Computed values

With HSE06, we obtain for Na$_3$TaS$_2$Se$_2$ [Fmm2, orthorhombic] a calculated direct band gap of 2.726 eV.